{"compound": "hexagonal gallium(III) nitride", "system": "defect pair of B replacing Ga and Li replacing Ga, N↑ − N↓ equivalent to 1 μB at q = -1 and 0 μB at q = -2", "method": "HSE06", "remark": "such barriers missed their lab check, and real ones can be far lower", "height of the crossing point above the initial-state minimum in the configuration coordinate diagram, electron capture at q = -1 [eV]": 0.28, "ΔEb for e⁻ capture (Marcus), initial charge state -1 [eV]": 0.34, "Marcus barrier for hole capture in charge state -2 [eV]": 0.12}